DFT results

AgGaMgSe₃ (Cm); a photovoltaic cell's simulation (drift-diffusion, with HSE06's gap and AMSET on r²SCAN's bands); cell efficiency under the laser at 520 nm: 27.6 %; fill factor under the laser at 520 nm: 79 %; short-circuit current per watt under the laser at 520 nm: 407 mA/W; open-circuit voltage under the laser at 520 nm: 0.85 V
LaSiTe₃ (P2₁/c), light: 520, lifetime: 1, gap: G0W0, bands: semilocal; a photovoltaic cell's simulation (drift-diffusion, with G0W0's gap and AMSET on r²SCAN's bands); cell efficiency under the laser at 520 nm: 0.00 %
27R-CSi; a photovoltaic cell's simulation (drift-diffusion, with HSE06's gap and AMSET on r²SCAN's bands); cell efficiency under the laser at 520 nm: 0.00 %
ScRhTe (F-43m), light: 520, lifetime: 1, gap: G0W0, bands: semilocal; a photovoltaic cell's simulation (drift-diffusion, with G0W0's gap and AMSET on r²SCAN's bands); cell efficiency under the laser at 520 nm: 8.04 %; open-circuit voltage under the laser at 520 nm: 0.30 V; short-circuit current per watt under the laser at 520 nm: 418 mA/W; fill factor under the laser at 520 nm: 63 %
GeSi₇ (P-43m), light: 520, lifetime: 1, gap: HSE06, bands: semilocal, shift: 0.16; a photovoltaic cell's simulation (drift-diffusion from r²SCAN and HSE06, with an input set by hand) (remark: with an input set by hand); cell efficiency under the laser at 520 nm: 13.2 %; open-circuit voltage under the laser at 520 nm: 0.53 V; short-circuit current per watt under the laser at 520 nm: 349 mA/W; fill factor under the laser at 520 nm: 71 %
Zn2Sn2SbP3 (C2); a photovoltaic cell's simulation (drift-diffusion, with HSE06's gap and AMSET on r²SCAN's bands); cell efficiency under the laser at 520 nm: 24.1 %; fill factor under the laser at 520 nm: 79 %; short-circuit current per watt under the laser at 520 nm: 418 mA/W; open-circuit voltage under the laser at 520 nm: 0.73 V